First-principles data

- cubic SrTiO3 (space group Pm-3m), Zr on Ti's site: HSE06 (remark: this charge state isn't settled) distance from the Zr atom to its nearest neighbour, O (charge +1) 2.04 Å, displacement of the Zr atom from the lattice site (charge +1) 0.03 Å, distance from the Zr atom to its nearest neighbour, O (charge 0) 2.05 Å, displacement of the Zr atom from the lattice site (charge 0) 0.00 Å